Within hybrid DFT (HSE06), a substitutional gold impurity at the aluminum site in cubic ordered In0.25Al0.75P [P-43m] (an ordered alloy) is found to have a shortest Au–P bond length, q = -2 of 2.45 Å and an Au dopant offset from the lattice site at q = -2 of 0.01 Å.